RPBE + transition-state theory with a kT/h prefactor run on a Si dangling bond (backed by two Si and one O) near the interface of HfO2/SiO2 on Si(001), 0.5 Å into the Si from interface 4, the lower (001) face of Si against SiO2, total charge 0, reaction: Si• + H2 → Si-H + H (remark: one path at one site in one model; the released atom ends up bonded, not free; the same calculation in HSE06 missed its lab check) finished: log10 of the zero-point-energy-corrected forward reaction frequency in Hz (s⁻¹) at 125 °C = 1.3, log10 of the zero-point-energy-corrected forward reaction frequency in Hz (s⁻¹) at 400 °C = 6.3
RPBE//r2SCAN+rVV10 run on hydroxyl-covered α-Al2O3(0001) surface bearing 15.3 bridging OH groups nm⁻², reaction O-H* + ZrCl4 → O-ZrCl3* + HCl (first ligand exchange), 1.37 nm² surface cell (remark: r2SCAN+rVV10 missed its lab check on barriers) finished: activation barrier relative to the adsorbed state = 1.06 eV, transition state energy with respect to the isolated reactants = 0.43 eV
PBEsol on HSE06 geometries run on m-HfO2, sodium substitutional on hafnium, charge -2, spin 1/2, about C1 symmetry, nucleus: Hf with 7 O at 2.05 to 2.23 Å, 3.16 Å from the atom with the most spin (remark: this charge is never the stable one; the isotropic part lacks core polarization) finished: ¹⁷⁷Hf isotropic hyperfine parameter a_iso = -5.10 MHz, ¹⁷⁷Hf dipolar HFC A_dip (A∥ = A_iso + 2A_dip) = -0.18 MHz
r2SCAN run on amorphous mixed oxide of indium, gallium and zinc in the atomic proportions 2:1:1, O atom (bonded to 3 In; 3.95 Å from the defect) at an O vacancy (charge 0; the missing O was bonded to 3 In and 1 Zn; nearest metals In at 1.8 Å, In at 2.0 Å, Zn at 2.1 Å, In at 2.6 Å and Ga at 3.3 Å) (remark: such values missed their lab check; a learned potential made the glass) finished: ¹⁷O NMR quadrupolar coupling parameter C_Q = 4.45 MHz, asymmetry parameter of the nuclear quadrupole interaction = 0.25
r2SCAN+rVV10 run on a-SiO2 terminated by OH at an areal density of 4.1 nm⁻², band of the antisymmetric Si-Cl stretch of Cl bonded to Si (3 modes per cell) at the reacting site after the step O-H* + Si2Cl6 → O-Si(SiCl3)Cl2* + HCl (SiCl3 = trichlorosilyl), cell area 1.5 nm² (remark: one small patch, and a learned potential made the glass; the product may have lower forms) finished: average length of the stretching bonds = 2.036 Å, Cartesian IFC between the bonded atoms in the bond direction = 15.8 eV/Å²
scalar-relativistic CCSD(T) run on an isolated pair of neutral V and Xe atoms, lowest electronic state found, head-on collision, by centre-of-mass energy (remark: not checked against measurements) finished: distance of closest approach r_0 at E = 1000 eV = 0.618 Å, distance of closest approach r_0 at E = 3000 eV = 0.4359 Å
DD-PBE0 on HSE06 geometries run on InGaZnO4 [P2/m], rhenium substitutional on gallium, Ga and Zn ordered in rows, charge +3, spin 1/2, about Cs symmetry, nucleus: In with 6 O at 2.11 to 2.36 Å, 3.72 Å from the atom with the most spin, mean of 2 alike (remark: the sign means little, as η is near 1) finished: indium-115 quadrupole coupling constant eQV_zz/h = 188 MHz
harmonic transition-state theory on rev-vdW-DF2 run on the reaction AlFI3* → AlFI2* + I* on Al/Rh-terminated RhAl(110) (remark: this method missed its lab check on barriers; an adsorbate has partly split; the barrier may be too low, as DFT didn't follow the whole path) finished: log10(k_f/s⁻¹) at 200 °C = 10.5, log10(k_f/s⁻¹) at 300 °C = 10.8, log10(k_f/s⁻¹) at 400 °C = 11.0
r2SCAN+rVV10 run on monoclinic (P21/c) HfO2 with N on 3.12% of the anion sites and compensating vacancies on 1.56% of the O sites, stress-free, Hf32O61N2 cell (remark: not checked against measurements) finished: energy relative to the polar orthorhombic Pca2_1 phase = -53.0 meV per formula unit
RPBE//rev-vdW-DF2 run on the reaction Mo(PF3)* → Mo* + PF3* on Mo(110) (remark: no saddle, as the path falls straight to the products; the top lies below the separated reactants or products) finished: forward barrier on the proposed reaction coordinate, measured from the adsorbed reactant = 0.16 eV
ωB97M-V//ωB97X-D3(BJ) run on removal of N2 from gaseous Mo(CO)4(N2) to leave Mo(CO)4 (remark: not checked against measurements) finished: bond dissociation energy (BDE) at 0 K = 0.75 eV
harmonic transition-state theory on optB88-vdW//rev-vdW-DF2 run on elementary step NH2* + * → NH* + H* on Pt(111) (remark: the same calculation in rev-vdW-DF2 missed its lab check on barriers) finished: log10(k_f/s⁻¹) at 200 °C = 1.9, log10(k_f/s⁻¹) at 300 °C = 3.9, log10(k_f/s⁻¹) at 400 °C = 5.3, log₁₀(k_−1/s⁻¹), reverse step, per site with θ = 1 for each reacting adsorbate, T = 300 °C = 2.3
rev-vdW-DF2 run on SiO/TaSi2(10-12) (Si-terminated) finished: minimum adsorbate–surface O–Si distance = 1.75 Å, minimum adsorbate–surface O–Ta distance = 2.20 Å, shortest adsorbate-surface Si-Si bond length = 2.56 Å, minimum adsorbate–surface Si–Ta distance = 2.76 Å, length of the O–Si bond in the adsorbed state = 1.80 Å
ωB97M(2)//PBE0-D3(BJ) run on gas-phase reaction [GaCl2(OMe)]2 → 2 GaCl2(OMe) (remark: not checked against measurements) finished: reaction enthalpy for dissociation at 298 K = 225.3 kJ mol⁻¹
ωB97M-V//ωB97X-D3(BJ) run on breakup of the free negative ion SOF4⁻ into SF4 and O⁻ fragments (remark: not checked against measurements) finished: dissociation energy (T = 0 K) = 4.52 eV
r2SCAN+rVV10 run on wurtzite AlN with Zn on 8.33% of the cation sites and Si on 8.33% of the cation sites, stress-free, one quasi-random Al40Zn4Si4N48 cell, single domain (remark: not checked against measurements) finished: e33 piezoelectric coefficient = 1.40 C m⁻², e31 piezoelectric coefficient = -0.57 C m⁻², e15 piezoelectric coefficient = -0.31 C m⁻², e31,f piezoelectric coefficient of a substrate-clamped film = -0.97 C m⁻²